Computed values

harmonic transition-state theory on RPBE//rev-vdW-DF2 run on bond scission of adsorbed CH3CHC(C)O that gives CH2CHC(C)O* and H* on molybdenum (321) finished: log10(k1/s⁻¹), forward step, T = 200 °C = 9.3, log10(k1/s⁻¹), forward step, T = 300 °C = 10.0, log10(k1/s⁻¹), forward step, T = 400 °C = 10.5, log10(k_rev/s⁻¹) at 300 °C, per site at unit coverages = 2.4
ωB97M-V//ωB97X-D3(BJ) run on bimolecular gas-phase abstraction step CH3 + GeCl4 → CH3Cl + GeCl3 finished: κ_Eckart (highest TS, 100 °C) = 1.2, κ_Eckart (highest TS, 200 °C) = 1.1, κ_Eckart (highest TS, 300 °C) = 1.1, κ_Eckart (highest TS, 400 °C) = 1
ωB97M-V//PBE0-D3(BJ) run on gas-phase reaction Ir(acnac)3 → Ir(acnac)2 + acnac, acnac: 4-methylamino-3-penten-2-onato (remark: not checked against measurements) finished: bond dissociation enthalpy (BDE) at 298 K = 319.3 kJ mol⁻¹, free energy change ΔG for the reaction at 298 K, 1 bar = 248 kJ mol⁻¹, free energy change ΔG for the reaction at 500 K, 1 bar = 200 kJ mol⁻¹, free energy change ΔG for the reaction at 700 K, 1 bar = 152 kJ mol⁻¹
B2GP-PLYP-D3(BJ)//ωB97X-D3(BJ) run on dissociative attachment process e + CHF2CH2 → H⁻ + CHF2CH in the gas phase, parent molecule: 2,2-difluoroethyl radical (remark: not checked against measurements) finished: thermochemical threshold at 0 K = 4.18 eV
CCSD(T)//PBE0-D3(BJ) run on gas-phase reaction InEtCl2 → InEtCl + Cl (remark: not checked against measurements) finished: bond dissociation enthalpy (BDE) at 298 K = 373.9 kJ mol⁻¹
r²SCAN+rVV10 run on amorphous HfO2 with 6.7 OH per nm², reaction O-H* + O-Hf(C5H5)(NMe2)2* → (O)2Hf(C5H5)(NMe2)* + HNMe2 (later ligand exchange; following O-H* + HfCp(NMe2)3 → O-Hf(C5H5)(NMe2)2* + HNMe2; the grafted Hf is bonded to one O and one OH of the surface), 1.19 nm² cell (remark: not checked against measurements; includes a rearrangement after desorption; one patch of a glass that a learned potential made) finished: desorption energy of the gas-phase product = -0.27 eV
optB88-vdW//r²SCAN+rVV10 run on amorphous Ta2O5 with 4.7×10¹⁴ OH/cm², reaction O-H* + Ru(EtCp)(NC4H4) → O-Ru(NC4H4)* + EtCpH (Ru(EtCp)(NC4H4) = (ethylcyclopentadienyl)(pyrrolyl)ruthenium), supercell area of 1.27 nm² (remark: r2SCAN+rVV10 missed its lab check on barriers; one patch of a glass that a learned potential made; the slab has a lower form) finished: ΔE‡ (from the adsorbed state) = 2.15 eV, TS energy relative to separated reactants = 0.02 eV
LAK on r²SCAN geometries run on amorphous In2O3, O atom (bonded to 3 In; to 4 In without the defect; 3.21 Å from the defect) at an O vacancy (charge +2; the missing O was bonded to 4 In; nearest metals In at 2.2 Å, In at 2.5 Å, In at 2.9 Å, In at 3.0 Å and In at 3.6 Å) (remark: such values missed their lab check; a learned potential made the glass) finished: nuclear quadrupole coupling constant C_Q of ¹⁷O = 3.14 MHz
r²SCAN ΔSCF run on metal-insulator-metal stack of monoclinic (010) ZrO2 with (001) TiN electrodes and an additional oxygen dose of 5.5 × 10¹⁴ atoms/cm², N atom (bonded to 5 Ti at 2.03 to 2.27 Å; 3.1 Å from the defect's centre; in the electrode's outer plane) at interstitial O (1.8 Å into the monoclinic ZrO2(010) from the electrode's outer plane) in a stack (remark: atoms' shifts narrowly missed their lab check; one small model of the interface; includes a wider rearrangement of the stack) finished: N 1s core-level binding energy referenced to EF and calibrated against one experimental peak = 396.24 eV, N 1s BE shift vs. the mean BE inside the defect-free electrode = -0.94 eV
rev-vdW-DF2//r²SCAN+rVV10 run on hydroxylated α-Al2O3(1-102), with 4.1 terminal OH and 4.1 bridging OH per nm², reaction O-H* + SiMe3(NMe2) → O-SiMe3* + HNMe2 (first ligand exchange), surface supercell of 1.22 nm² (remark: not checked against measurements; other bonds change too) finished: E_ads before reaction (negative = bound) = -0.76 eV, net reaction energy including product desorption, from separated reactants to separated products = -0.88 eV, pre-desorption reaction energy, from separated reactants to adsorbed products = -1.35 eV, desorption energy of the gas-phase product = 0.46 eV
ωB97M(2)//PBE0-D3(BJ) run on gas-phase reaction WOI → WO + I (remark: not checked against measurements; spin-orbit coupling is treated only roughly; a ground state's spin is unsure) finished: molar enthalpy of reaction at 298 K = 306.3 kJ mol⁻¹
r²SCAN+rVV10 run on monoclinic (P21/c) HfO2 with Sn on 6.25% of the cation sites and uncompensated vacancies on 3.12% of the O sites, stress-free, one quasi-random Hf30Sn2O62 cell finished: lattice angle β = 98.7 °, cell volume divided by the number of cation sites = 34.14 Å3